According to PBEsol+DMFT, CrTa2Se4 in C2/m has a long-time d-shell moment in the paramagnet (maximum over sites) of 3.768 Bohr magnetons and a largest equal-time local magnetic moment of any d shell of 3.940 Bohr magnetons.
According to PBEsol+DMFT, HfNb3CN2 in Imm2 has a long-time d-shell moment in the paramagnet (maximum over sites) of 0.105 Bohr magnetons, a largest equal-time local magnetic moment of any d shell of 1.672 Bohr magnetons and a mass enhancement factor of 1.086.